Calculated properties

formula, functional, remark, "Si–Cl distance in the transition state, breaking bond [Å]", magnitude of the TS imaginary frequency with the slab atoms held fixed [1/cm], total net Bader charge of the adsorbed species in the TS geometry [e], ZPE correction to the forward barrier [eV]
the reaction SiCl4* → SiCl3* + Cl* on Rh(100), rev-vdW-DF2, the saddle is mainly another motion than the bond's breaking; further bonds break past the saddle, 2.08, 87, -0.03, -0.02